| Crystal | System | Method | Remark | Silicon–carbon bond length [Å] | Minimum bond distance r_min(Si–Cl) [Å] | Longest Si-Cl bond distance [Å] | Adsorbate–substrate bond distance d(Si–O) [Å] | Vertical offset Δz from the highest non-H atom of the pre-adsorption surface [Å] |
|---|---|---|---|---|---|---|---|---|
| clean m-HfO2(-111) | Si atom (in CH3Cl2Si; bonded to C and 2 Cl, and to O of the surface) of reacted SiMeCl3 (split into CH3Cl2Si (on Hf and O) and Cl (on Hf)), surface coverage 0.76 nm⁻² | r²SCAN+rVV10 | other products may be lower | 1.83 | 2.09 | 2.11 | 1.61 | 1.6 |